Calculated properties

DFT-r2SCAN run on Ca3AsBrCl2 (P4/mmm, no. 123), cell parameters taken from Ca3SbBrCl2 finished: static permittivity = 15.4
GAM run on Be4CsP3 (P4/mmm, no. 123) (remark: doubtful) finished: static permittivity = 14.7
DFT-PBEsol run on Zn4MgSe2Te3 (R3m, no. 160) (remark: doubtful) finished: static permittivity = 10.9
DFT-PBEsol run on TlHF2 (R-3m, no. 166), -0.5% [0001] uniaxial strain finished: static permittivity = 14.4
DFT-r2SCAN run on TlKI2 (R3m, no. 160) finished: static permittivity = 9.3
DFT-r2SCAN run on SiO2 (C2221, no. 20), +1.5% [001] uniaxial strain finished: static permittivity = 3.8; vs experiment: unstrained SiO2 (amorphous): static permittivity = 3.9 (298 K)
r2SCAN+D3(BJ) run on SnCdMgS3 (P3m1, no. 156) finished: static permittivity = 52.4
DFT-PBEsol run on ZnLi2GeS2Se2 (C2, no. 5) finished: static permittivity = 8.5